the scandium indium nitride ScInN2 [Pmn21, orthorhombic] (+2.4% strain applied along the [001] axis) was studied in r²SCAN (remark: without LO-TO splitting), where its highest Γ-point phonon frequency equals 626 cm-1.
Within mBJ, the tin scandium tantalum oxide Sn2ScTaO6 [P4/mmm, tetragonal] is found to have an effective mass of electrons of 0.32 m_0.